In experiments on Cs2S (Pnma), the formation enthalpy is -339 kJ/mol (298 K). With HSE06+D3, we obtain for Cs2S (P63/mmc) an E_f of -1.04 eV atom⁻¹. Calculations on Ba4CrF2Fe3La2O12 (Pmma) with r²SCAN+U yield a mean atomic volume of 14.2 Å^3/atom. With r2SCAN, we obtain for Se3Y2 (Immm) a mean atomic volume of 29.4 Å^3/atom. With HSE06, we obtain for AgAl9P4Se8 (C2) a calculated bandgap of 2.03 eV.